First-principles data

1. 6H-SiC, started as P63mc (form 1): PET-MAD-S 1.6 (machine-learned potential) energy relative to the P3m1 structure -1.37 meV/atom